{"compound": "the reaction Si2Cl6* → 2 SiCl3* on Si-terminated NiSi2(111) precovered with 5.2 CH2CHCH2 per nm²", "system": "1.15 nm² cell", "method": "rev-vdW-DF2", "remark": "the layer has a lower arrangement that the search missed; the barrier may be too high, as the path starts above the reactants' lowest state; the surface itself rearranges; the layer rearranges into a higher form than its reference, and a lower one may exist; the search may have missed a lower arrangement of the layer; the barrier may be too low, as DFT didn't follow the whole path", "Si-Si distance in the transition state (breaking bond) [Å]": 3.00, "magnitude of the transition state's imaginary frequency (rigid slab) [cm-1]": 193, "net Bader charge on the adsorbate in the transition state [e]": -0.57, "zero-point correction to the forward barrier [eV]": -0.04}